DFT results

1. C9H14N2O2S (P-1, no. 2): r²SCAN+rVV10 electron effective mass m* 3.80 m₀